Compound  Case  Theory  Remark  Segregation energy from a substitutional site in bulk Cu (negative if bound) (most stable site) [eV]
Cl at the Σ9 symmetric tilt grain boundary with [1-10] tilt axis and (114) habit plane in fcc Cu  one impurity atom per 1.08 nm²  DFT (r2SCAN)  this method missed its lab check  -0.56